Computed values

TaNiSi (tantalum nickel silicide) [Pnma, orthorhombic], (100) face, d$_{slab}$ = 9.2 Å; HSE06; density of states within about 0.2 eV of the Fermi level 0.641 states/eV per atom